According to PBEsol, the (100) face of Hg3STe2 (No. 119) (8.9 Å thick film) has an ionisation energy of 4.98 eV.
According to r2SCAN, a neutral Pt-site vacancy (V_Pt) (site 1 of 4) in intermetallic Pt9AuCu2 (No. 123) (supercell size: 48 atoms) has a mean outward NN displacement Δr around the defect of -0.051 Å and a greatest distance moved by any host atom of 0.141 Å.